First-principles data

Task: estimate the HSE06 result for AuBa<sub>2</sub>N (R-3m, no. 166).
Answer: computed energy gap 1.20 eV

Q: What does r²SCAN give for NaGaSe2O8 (C2/m)?
A: The D<sub>calc</sub> is 4.036 g cm⁻³, the mean nearest-neighbour (NN) spacing is 1.727 angstrom, the cell length a is 8.120 angstrom, the b-axis length is 5.392 angstrom, the lattice parameter c is 7.122 angstrom and the lattice angle β of the conventional cell is 92.34 deg.

Task: estimate the HISS result for Ga2Al3P4As (Imm2) (+2.4% biaxial strain in the (010) plane, other dimensions held).
Answer: computed energy gap 2.44 eV

Q: What does TASK give for AlIn<sub>5</sub>As<sub>6</sub> (P-4m2, no. 115) (on the lattice of In5AlP6)?
A: The computed lowest direct bandgap is 1.585 eV.

Q: What does PBEsol give for LiRbO<sub>2</sub> (P6<sub>3</sub>/mmc, no. 194)?
A: The volume is 13.9 Å³ per atom.

Task: estimate the r²SCAN result for SnLu<sub>2</sub> (P6<sub>3</sub>/mmc, no. 194).
Answer: ρλ along the c-axis 6.925 10⁻¹⁶ Ω m²

Q: What does r²SCAN give for AlCuHf<sub>2</sub> (Pmmm, no. 47)?
A: The computed energy gap is 0.00 eV.

Task: estimate the r²SCAN result for Ga<sub>3</sub>AlPBiAs<sub>2</sub> (Pm, no. 6).
Answer: volume 24.1 Å³ per atom

Task: estimate the HSE06 result for BaNiSn2 (R-3m) (on the lattice of BaPdSn2).
Answer: near-Fermi-level density of states (DOS, window half-width ≈ 0.2 eV) 0.336 states/eV per atom and average Fermi velocity 6.245 10⁵ m/s

Task: estimate the WC result for SnSrO<sub>3</sub> (Cmcm, no. 63) (remark: doubtful: it includes the strain energy of another functional's geometry).
Answer: formation energy -2.27 eV per atom

Task: estimate the TM result for GaAl2BN4 (I-4) (at 3 GPa).
Answer: volume 9.3 Å³ per atom

Task: estimate the r²SCAN result for YCdAsSe (R3m, no. 160) (remark: without LO-TO splitting).
Answer: highest Γ-point phonon frequency 220 cm^-1

Q: What does PET-OMat-S (machine-learned potential) give for CdAs<sub>2</sub> (I4<sub>1</sub>22, no. 98) (-2.25% uniaxial strain along [110])?
A: The elastic strain energy is 1.900 meV per atom and the axial stress under uniaxial loading (tensile positive) is -1.026 GPa.

Task: estimate the PBEsol result for RhNiSi4 (R-3m).
Answer: in-plane ρ<sub>0</sub> × λ (⊥ c) 16.62 10⁻¹⁶ Ω m², ρλ along the c-axis 19.92 10⁻¹⁶ Ω m², VRH Poisson's ratio 0.373, polycrystalline longitudinal sound velocity 6.535 km/s, polycrystalline transverse sound velocity 2.943 km/s and Debye temperature from elastic constants 410.4 K

Q: What does PET-MAD-S 1.6 (machine-learned potential) give for MoAs<sub>2</sub> (C2/m, no. 12) (-1.6% biaxial strain in the (001) plane)?
A: The frequency of the lowest Γ-point optical mode (negative values denote imaginary frequencies) is 140.7 cm^-1.

Q: What does AM05 give for Zn<sub>3</sub>MgTe<sub>4</sub> (R3m, no. 160)?
A: The volume is 30.5 Å³ per atom.